DFT results

clean In0.5Ga0.5As(110), O atom (bonded to Ru, and to As and In of the surface) of intact adsorbed RuO4, surface concentration Γ = 0.69 nm⁻² by HSE06 ΔSCF on r2SCAN+rVV10 geometries (remark: not checked against measurements; the alloy is an ordered stand-in; a bond of the surface opens; less sure, as electrons probably drifted into a level that the hole pulls down) => core-level O 1s binding-energy shift (relative to O bonded to Ru in gaseous RuO4) -3.35 eV
amorphous In-Ga-Zn oxide (In:Ga:Zn = 1:1:4), O atom (neighbours Zn at 1.86 Å (which has 2 O), Zn at 1.94 Å (4 O), In at 2.06 Å (5 O); 3.39 Å from the defect) at an O vacancy holding one H (charge -1; as H on metal; the missing O was bonded to 1 In and 3 Zn; nearest metals Zn at 1.7 Å, Zn at 1.9 Å, Zn at 2.0 Å, In at 2.4 Å and Zn at 3.6 Å) by r2SCAN ΔSCF (remark: not checked against measurements; a learned potential made the glass; it may ionize in a larger cell; metals trap two of the electrons, and in HSE06 such forms are almost never as stable as charge +1; includes a lasting rearrangement of the glass; without the cell's charged background, about 0.2 eV higher per unit of positive charge) => core-level O 1s binding-energy shift (relative to its element's mean in the defect-free film) -0.83 eV
a-Ga-Zn-O (cation ratio Ga:Zn = 2:1), O atom (neighbours Ga at 1.86 Å (which has 5 O), Ga at 1.87 Å (4 O), Ga at 1.94 Å (4 O)), sample 3, generated by quenching, no defect introduced by LAK ΔSCF on r2SCAN geometries (remark: not checked against measurements; a learned potential made the glass) => core-level O 1s binding-energy shift (relative to its element's mean in the defect-free film) 0.46 eV
a-SiO2 on (-201)-oriented β-Ga2O3, O atom (bonded to 3 Si at 1.77 to 1.79 Å; 4.8 Å from the defect's centre; 4.2 Å into the amorphous SiO2 from the interface) at an O vacancy (charge +2; 1.3 Å into the amorphous SiO2 from the interface) in a stack by r2SCAN ΔSCF on HSE06 geometries (remark: atoms' shifts narrowly missed their lab check; one small model of the interface; includes a wider rearrangement of the stack; atoms move off their sites; includes this model's interface dipole) => core-level O 1s binding-energy shift (relative to the mean line inside the β-Ga2O3 without the defect) 4.10 eV
a-In-Zn-O (cation ratio In:Zn = 1:5), O atom (of a hydroxyl; neighbours Zn at 1.91 Å (which has 4 O), Zn at 1.94 Å (4 O), Zn at 2.13 Å (5 O); H at 0.994 Å; 0.99 Å from the defect) at interstitial H (charge -1; as a hydroxyl; nearest metals Zn at 2.0 Å, Zn at 2.3 Å, Zn at 2.5 Å, Zn at 2.5 Å and Zn at 2.8 Å) by HSE06 ΔSCF on r2SCAN geometries (remark: a learned potential made the glass; it may ionize in a larger cell; metals trap two of the electrons, and in HSE06 such forms are almost never as stable as charge +1; without the cell's charged background, about 0.2 eV higher per unit of positive charge) => core-level O 1s binding-energy shift (relative to its element's mean in the defect-free film) 1.00 eV
baddeleyite-type HfO2, Hf-site Ca next to O-site S, charge +2, on the O site with 3 Hf at 2.04 to 2.14 Å, atom: O with 1 S at 1.65 Å, 2 Hf at 2.09 to 2.48 Å and 1 Ca at 2.32 Å, 1.6 Å from the defect by PBEsol ΔSCF on r2SCAN geometries (remark: such values missed their lab check) => core-level O 1s binding-energy shift (relative to the same site in the perfect crystal) 2.33 eV, core-level O 1s binding-energy shift (relative to the mean over O's sites in the perfect crystal) 2.09 eV
4H-SiC(11-20)/SiO2 interface structure, O atom (bonded to 3 Si at 1.82 to 1.84 Å; 0.3 Å from the defect's centre; 2.5 Å into the 4H-SiC from the interface) at a C vacancy (charge +1; spin moment 1 μB; 2.2 Å into the 4H-SiC from the interface) in a stack by PBEsol ΔSCF on HSE06 geometries (remark: atoms' shifts narrowly missed their lab check; one small model of the interface; the mean of any spin-split line; atoms move off their sites; includes this model's interface dipole) => core-level O 1s binding-energy shift (relative to the mean line inside the amorphous SiO2 without the defect) 1.07 eV
hexagonal La2O3 in P-3m1, F on O's site next to Y on La's site, charge +1, on the O site with 6 La at 2.73 Å, atom: O with 1 Y at 2.20 Å and 3 La at 2.37 to 2.45 Å, 2.2 Å from the defect by r2SCAN ΔSCF (remark: such values missed their lab check) => core-level O 1s binding-energy shift (relative to the same site in the perfect crystal) 0.20 eV, core-level O 1s binding-energy shift (relative to the mean over O's sites in the perfect crystal) 0.33 eV, initial-state part of the O 1s shift (relative to the same site in the perfect crystal) 0.11 eV, final-state (screening) part of the O 1s shift (relative to the same site in the perfect crystal) 0.09 eV
a-In-Zn-O (cation ratio In:Zn = 5:1), O atom (of those within 4 Å) whose 1s level changes most at an O vacancy holding one H (charge -1; with two electrons trapped on metals) by LAK ΔSCF on r2SCAN geometries (remark: not checked against measurements; a learned potential made the glass; without the cell's charged background, about 0.2 eV higher per unit of positive charge; most sites may ionize in a larger cell; some sites aren't minima in HSE06; most sites are probably less stable than at charge +1) => core-level O 1s binding-energy shift (relative to its element's mean in the defect-free film, mean over 13 sites) -0.35 eV, core-level O 1s binding-energy shift (relative to its element's mean in the defect-free film, lowest of 13 sites) -0.95 eV, core-level O 1s binding-energy shift (relative to its element's mean in the defect-free film, highest of 13 sites) 0.12 eV, core-level O 1s binding-energy shift (relative to its element's mean in the defect-free film, mean over the 4 sites where it's bonded to 3 In) -0.49 eV, core-level O 1s binding-energy shift (relative to its element's mean in the defect-free film, mean over the 7 sites where it's bonded to 4 In) -0.19 eV
a-Ga-Zn-O (cation ratio Ga:Zn = 1:1), O atom (neighbours Ga at 1.92 Å (which has 4 O), Ga at 1.94 Å (4 O), Ga at 2.02 Å (4 O), Zn at 2.05 Å (4 O); 3.96 Å from the defect) at an O vacancy (charge +2; the missing O was bonded to 2 Ga and 1 Zn; nearest metals Ga at 2.0 Å, Ga at 2.1 Å, Zn at 2.5 Å, Ga at 3.3 Å and Ga at 3.4 Å) by r2SCAN ΔSCF (remark: not checked against measurements; a learned potential made the glass; without the cell's charged background, about 0.2 eV higher per unit of positive charge) => core-level O 1s binding-energy shift (relative to its element's mean in the defect-free film) 1.00 eV
amorphous Ga-Zn oxide (Ga:Zn = 5:1), O atom (neighbours Ga at 1.82 Å (which has 4 O), Zn at 1.95 Å (4 O), Ga at 2.01 Å (4 O); 2.88 Å from the defect) at an O vacancy (charge 0; the missing O was bonded to 3 Ga; nearest metals Ga at 1.5 Å, Ga at 1.5 Å, Ga at 2.0 Å, Ga at 3.2 Å and Zn at 3.3 Å) by r2SCAN ΔSCF (remark: not checked against measurements; a learned potential made the glass) => core-level O 1s binding-energy shift (relative to its element's mean in the defect-free film) -0.84 eV
Ir(111), with a quarter layer of O in fcc hollows (2×2), O atom (bonded to H and C; donating an H bond to O) of intact adsorbed EtCOOH, coverage 0.98 per nm² by r2SCAN ΔSCF on r2SCAN+rVV10 geometries (remark: not checked against measurements; at best metastable, as a reacted form is lower) => core-level O 1s binding-energy shift (relative to O bonded to H and C in gaseous EtCOOH, after adding the adsorbate-free surface's work function) -1.15 eV, initial-state part of the O 1s shift (relative to O bonded to H and C in gaseous EtCOOH, after adding the adsorbate-free surface's work function) 1.30 eV, final-state (screening) part of the O 1s shift (relative to O bonded to H and C in gaseous EtCOOH, after adding the adsorbate-free surface's work function) -2.45 eV
a-Al2O3-coated a-In3GaZn2O8, O atom (bonded to 3 Al at 1.77 to 1.81 Å; 2.7 Å from the defect's centre; 1.1 Å into the amorphous Al2O3 from the interface) at an O vacancy (charge +2; 1.1 Å into the amorphous In3GaZn2O8 from the interface) in a stack by r2SCAN ΔSCF on HSE06 geometries (remark: atoms' shifts narrowly missed their lab check; one small model of the interface; includes a wider rearrangement of the stack) => core-level O 1s binding-energy shift (relative to the mean line inside the amorphous Al2O3 without the defect) 1.47 eV
amorphous In-Ga-Zn-O (In:Ga:Zn = 5:1:3), O atom (neighbours Zn at 1.93 Å (which has 3 O), Zn at 2.05 Å (5 O), Ga at 2.06 Å (5 O), In at 2.19 Å (5 O); 2.49 Å from the defect) at an O vacancy holding one H (charge +1; as H on metal; the missing O was bonded to 1 In, 1 Ga and 1 Zn; nearest metals Ga at 1.7 Å, Zn at 1.8 Å, In at 2.3 Å, Zn at 3.4 Å and In at 3.5 Å) by LAK ΔSCF on r2SCAN geometries (remark: not checked against measurements; a learned potential made the glass; without the cell's charged background, about 0.2 eV higher per unit of positive charge) => core-level O 1s binding-energy shift (relative to its element's mean in the defect-free film) 0.11 eV
amorphous In-Ga-Zn oxide (In:Ga:Zn = 2:1:3), O atom (neighbours Ga at 1.90 Å (which has 4 O), Zn at 1.91 Å (4 O), In at 2.08 Å (5 O); 3.68 Å from the defect) at interstitial H (charge -1; as H on metal; nearest metals Zn at 1.7 Å, Ga at 1.8 Å, In at 2.6 Å, Ga at 3.0 Å and Zn at 3.0 Å) by HSE06 ΔSCF on r2SCAN geometries (remark: not checked against measurements; a learned potential made the glass; usually not the lowest form at this charge; without the cell's charged background, about 0.2 eV higher per unit of positive charge) => core-level O 1s binding-energy shift (relative to its element's mean in the defect-free film) -0.29 eV
Si(100)-(2×1), with one OH and one H on each dimer, and every OH on the same side of the row, O atom (in COS; bonded to C, and to Si of the surface) of reacted COS (inserted into a surface Si-Si bond), coverage 0.85 per nm² by PBEsol ΔSCF on r2SCAN+rVV10 geometries (remark: not checked against measurements; the surface is metastable, as it has a lower form; other products may be lower) => core-level O 1s binding-energy shift (relative to O bonded to C in gaseous COS) -3.67 eV